Pt5InAs in #123
functional: SCAN
remark: doubtful: it includes the strain energy of another functional's geometry
formation energy: -0.45 eV atom⁻¹

InGa2Se2 in #160
functional: r2SCAN
formation energy: -0.37 eV atom⁻¹

Ti3Pt2Al in #123
functional: TM
electronic density of states near the Fermi level (within about 0.2 eV): 1.011 states/eV per atom

MgGeN2 in #8
functional: SevenNet-l3i5+D3(BJ) (machine-learned potential)
formation energy: -0.64 eV atom⁻¹

V3Pb in #63
functional: r2SCAN
frequency of the lowest Γ-point optical mode (negative values denote imaginary frequencies): -142.5 cm-1

Mg2Zr2Zn in I4/mmm
functional: PET-MAD-S 1.6 (machine-learned potential)
bulk modulus: 62 GPa

MgZr3 in #139, -0.75% biaxial strain in the (001) plane
functional: r2SCAN
cell length a: 4.405 angstrom
lattice constant c: 9.199 angstrom
density: 5.545 g/cc
average nearest-neighbor distance: 3.115 angstrom
shortest Mg–X distance (X in the first shell): 3.115 angstrom
maximum first-shell bond length around magnesium: 3.184 angstrom

Pd2AgSn in #123
functional: WC
remark: doubtful
average electron speed at the Fermi level: 6.641 10⁵ m/s

Al2SeSH2 in #1
functional: r²SCAN+D3(BJ)
remark: doubtful
orientationally averaged effective hole mass (harmonic average): 2.626 m_0

Ca2AgZn2 in Immm
functional: r2SCAN
formation energy: -0.28 eV atom⁻¹

SrAgNiZn in #160, on the lattice of SrIrNiZn
functional: PBEsol
ρλ figure of merit for basal-plane transport: 12.87 10⁻¹⁶ Ω m²
out-of-plane (c-axis) ρλ product: 44.94 10⁻¹⁶ Ω m²

BaSrGe in F-43m
functional: AM05
frequency of the lowest Γ-point optical mode (negative values denote imaginary frequencies): 99.65 cm-1